Calculated properties

Formula  Space group  System  Functional  Remark  Result
an isolated pair of neutral Na and Cd atoms  -  lowest electronic state found, positive if the Cd end is positive  scalar-relativistic r2SCAN  -  dipole moment (0.5 Å apart) -0.06 D; dipole moment (0.6 Å apart) -0.20 D; dipole moment (0.7 Å apart) -0.06 D; dipole moment (0.8 Å apart) 1.16 D; dipole moment (0.9 Å apart) -2.40 D; dipole moment (1 Å apart) -2.96 D
gaseous Ti(C6H6NO)2(OiPr)2 (C6H6NO has SMILES [O-]Cc1ccccn1)  -  from the crystal with space group P21/c, 4 formula units per primitive cell  rev-vdW-DF2  -  dipole moment 7.20 D; mean Ti-O bond length 1.887 Å; mean Ti-N bond length 2.274 Å
reaction Cu(iPr-amd)* + H* → Cu* + HiPr-amd* on Al-terminated θ-CuAl2(001)  -  HiPr-amd: N,N'-diisopropylacetamidine, iPr-amd: N,N'-diisopropylacetamidinate  harmonic transition-state theory on optB88-vdW//rev-vdW-DF2  the same calculation in rev-vdW-DF2 missed its lab check on barriers; the surface itself rearranges; the saddle is only one stage's, and another may be higher; DFT didn't follow the whole path  log10 of the backward rate constant in s⁻¹ (300 °C, per site at unit coverages) 3.6
OH-terminated α-cristobalite SiO2(101) with 4.9 single Si-OH groups per nm²  -  band of the skeletal bend at C bonded to three C and N (mixed with the skeletal bend at Mo bonded to three N and O; rock of CH3 bonded to C; the 3rd highest in wavenumber of 3 such; 4 modes per cell) at the reacting site after the step O-H* + Mo(NtBu)2(NMe2)2 → O-Mo(NtBu)2(NMe2)* + HNMe2, 1.6 nm² cell  r2SCAN+rVV10  such values missed their lab check in r2SCAN+rVV10; the product may have lower forms; less sure, as it couples to atoms that were held  harmonic wavenumber of the band's lowest mode 359 cm-1; harmonic wavenumber of the band's highest mode 382 cm-1; harmonic wavenumber (as seen by a field normal to the surface) 378 cm-1; harmonic wavenumber (as seen by a field parallel to the surface) 373 cm-1
monoclinic (P21/c) Hf0.5Zr0.5O2 with Al on 6.25% of the cation sites and compensating vacancies on 1.56% of the O sites  -  clamped to the polar phase's (111) plane at +1% biaxial strain, in its own lowest orientation, one quasi-random Hf15Zr15Al2O63 cell  DFT (r2SCAN)  not checked against measurements; the monoclinic phase is strongly distorted  shortest edge of the pseudocubic cell 5.057 Å; middle edge of the pseudocubic cell 5.203 Å; longest edge of the pseudocubic cell 5.395 Å
TaNiGe  Pnma  r2SCAN structure, axes b < a < c  DFT (r2SCAN)  -  ballistic conductance per area (across the (111) plane) 0.372 ×10¹⁵ S/m²
amorphous oxide of Ga and Zn in the atomic ratio 1:2  -  O atom (neighbours Ga at 1.81 Å (which has 3 O), Zn at 1.99 Å (5 O), Zn at 2.03 Å (3 O), Zn at 2.11 Å (4 O); 2.68 Å from the defect) at an O vacancy holding one H (charge 0; as H on metal; the missing O was bonded to 2 Ga and 1 Zn; nearest metals Zn at 1.6 Å, Ga at 1.8 Å, Zn at 3.0 Å, Ga at 3.0 Å and Zn at 3.4 Å)  HSE06 on r2SCAN geometries  a learned potential made the glass; this form is never the stable one in HSE06  net s spin on the atom (in its PAW sphere) 0.004 electrons; net p spin on the atom (in its PAW sphere) 0.071 electrons
HF attack on SiH2(NH2)–NHSiH3 (molecular model of hydrogen-rich SiN_x or polysilazane) in water with cleavage of the Si–N bond  -  3 further explicit waters, etchant at 1 mol/L, associative path  PBE0-D3(BJ)/SMD//B3LYP-D4  this method missed its lab check; the change with temperature is unreliable; probably overstates the barrier, as another protonated group would leave first; ωB97M-V's Si-N barriers are far below those from measured etch rates  log10 of the Eyring rate per bond in s⁻¹ (80 °C, 1 mol/L of etchant) 4.4
wurtzite AlN  P63mc  B on Al's site next to Si on Al's site, in its lowest form at each charge  DFT (r2SCAN)  not checked against measurements  lowest principal value of the elastic dipole (positive if it expands the crystal) (charge -1, Fermi level at the valence band top) -13.1 eV; middle principal value of the elastic dipole (positive if it expands the crystal) (charge -1, Fermi level at the valence band top) -10.0 eV; highest principal value of the elastic dipole (positive if it expands the crystal) (charge -1, Fermi level at the valence band top) 5.7 eV
gaseous Zn(allyl)  -  name: (allyl)zinc  ωB97M-V without VV10//ωB97X-D3(BJ)  -  dipole moment 0.54 D
perovskite compound LaAlO3  -  (111) film at 0% biaxial strain, space group C2/c  r2SCAN+rVV10  not checked against measurements; its symmetry isn't settled  share of O in the valence band edge 0.96; share of La in the conduction band edge 0.88; share of O in the conduction band edge 0.12
vacuum-separated HfO2 (001) slab containing 6 cation planes and constructed from the non-centrosymmetric orthorhombic structure (space group Pca2_1)  -  polar axis c, 1×2 cell, with 3 × (OH⁻ added on the positive face and H⁺ added on the negative face) per 52 Å² cell  r2SCAN+rVV10  not checked against measurements; sensitive to the arrangement of H  vacuum level at the polarization's positive face minus that at its negative face 0.72 eV